DFT results

Fe3Ta2Hf (P4/mmm) (fixed NbTa2Fe3 cell) was studied in r2SCAN, where its mean distance to the closest neighbouring atom equals 2.632 Å and its average Hf-site bond length (8 nearest neighbors) equals 2.718 Å. Pt2TiLi (P4/mmm) was studied in PBEsol (remark: doubtful), where its mean distance to the closest neighbouring atom equals 2.636 Å. Sn2ZnN (P63/mmc) (on the lattice of Ti2ZnN) was studied in r2SCAN, where its mean distance to the closest neighbouring atom equals 2.326 Å and its average Sn-site bond length (3 nearest neighbors) equals 2.241 Å. Within PBEsol, CrTi3CN (Amm2) (fixed Ti3MoCN cell) is found to have a mean distance to the closest neighbouring atom of 2.047 Å and an average Cr-site bond length (3 nearest neighbors) of 2.011 Å. Pd4NiSe (C2/m) (fixed Pd4PtSe cell) was studied in r2SCAN, where its mean distance to the closest neighbouring atom equals 2.608 Å and its average Ni-site bond length (14 nearest neighbors) equals 2.923 Å. Within r²SCAN+D3(BJ), Mo3S4Te2 (P3m1) ((0001) in-plane biaxial strain of -3%, no out-of-plane cell relaxation) is found to have a mean distance to the closest neighbouring atom of 2.492 Å, a minimum first-shell distance around Mo of 2.401 Å and a d_max from Mo to its first coordination shell of 2.674 Å. Within PBEsol, Sr2P2O5 (Immm) (fixed Sr2B2O5 cell) is found to have a mean distance to the closest neighbouring atom of 1.759 Å and an average P-site bond length (3 nearest neighbors) of 1.589 Å. Au2Ba (P6/mmm) (fixed BaGe2 cell) was studied in r2SCAN, where its mean distance to the closest neighbouring atom equals 2.912 Å and its average Au-site bond length (3 nearest neighbors) equals 2.588 Å. Ni3C (P6322) (+2.25% biaxial strain in the (10-10) plane, other dimensions held) was studied in r2SCAN, where its mean distance to the closest neighbouring atom equals 1.889 Å, its minimum first-shell distance around C equals 1.889 Å and its d_max from C to its first coordination shell equals 1.899 Å. CoIr4Ta3 (P4/mmm) (fixed Ta3Ir4Al cell) was studied in r2SCAN, where its mean distance to the closest neighbouring atom equals 2.718 Å and its average Co-site bond length (12 nearest neighbors) equals 2.697 Å. Within PBEsol, PbPd (Pnma) (fixed PdSn cell) is found to have a mean distance to the closest neighbouring atom of 2.689 Å and an average Pb-site bond length (6 nearest neighbors) of 2.741 Å. Zr4O2SbS (P-6m2) (fixed Zr4C2SbS cell) was studied in r2SCAN, where its mean distance to the closest neighbouring atom equals 2.458 Å and its average O-site bond length (6 nearest neighbors) equals 2.324 Å.